1. Ru-Co-Cu-Au compound RuCo3Cu4Au in Imm2: DFT-PBEsol formation energy per atom 0.2 eV atom⁻¹
2. titanium telluride (TiTe5) in Cmcm, free-standing 2D crystal, 1-layer: r2SCAN+D3(BJ) cleavage energy Ecl 0.3 J/m2